Calculated properties

According to PBEsol, the (10-10) surface of 4H-SiC (H-passivated thin film, t = 10.7 Å) has an electron affinity χ of 2.52 eV.
At the HSE12s level, a 2D sheet of Sn2TeS6 [P-31m] (4-layer) shows an electron affinity χ of 4.87 eV.
At the vdW-DF-cx level, the (010) surface of rubidium gold oxide Rb4Au2O [C2/m] (slab thickness = 4.3 Å) shows an electron affinity χ of 0.58 eV.
At the OFR2 level, the (010) surface of osmium bismuth selenide OsBiSe [P21/c] (slab thickness = 16.0 Å) shows an electron affinity χ of 4.28 eV.
According to HSE06, the (11-20) surface of MgPb2S2Se [P3m1] (8.1 Å film) has an electron affinity χ of 2.94 eV.
At the optPBE-vdW level, the (11-20) surface of InAl3P3Sb [R3m] (slab thickness = 8.1 Å) shows an electron affinity χ of 4.24 eV.
At the WC level, the (10-10) surface of magnesium lead selenide MgPb2Se3 [P-3m1] (slab thickness = 7.2 Å) shows an electron affinity χ of 3.76 eV.
At the BEEF-vdW level, the (11-20) surface of AlB3N4 [R3m] (slab thickness = 4.0 Å) shows an electron affinity χ of 4.59 eV.
According to LDA, the (111) surface of vacancy-ordered double perovskite Cs2HfBr6 (slab thickness = 12.4 Å) has an electron affinity χ of 3.17 eV.
According to r2SCAN, the (11-20) surface of sodium lithium oxide NaLiO2 [P63/mmc] (slab thickness = 8.2 Å) has an electron affinity χ of 1.73 eV.
According to HSE06, the (11-20) surface of BaSrBiAt [R3m] (slab thickness = 5.0 Å) has an electron affinity χ of 2.39 eV.
According to HISS, a neutral W vacancy (12-fold site) in a sheet of WSTe (36-atom cell) has an electron affinity χ of 4.69 eV.
At the optB88-vdW level, a 2D sheet of hafnium platinum sulfide Hf3PtS8 [P2/m] (1-layer-thick film) shows an electron affinity χ of 5.30 eV.
According to PBEsol, the (11-20) surface of Ba-Sr-Zn-Sn compound BaSrZn2Sn2 [P-3m1] (slab thickness = 4.6 Å) has an electron affinity χ of 2.98 eV.
At the HISS level, the (010) surface of AcCN2F [P21/m] (slab thickness = 10.3 Å) shows an electron affinity χ of 0.89 eV.
According to SCAN+rVV10, a (010) thin film of barium silicide BaSi2 (thickness: approx. 8 Å) has an electron affinity χ of 3.53 eV.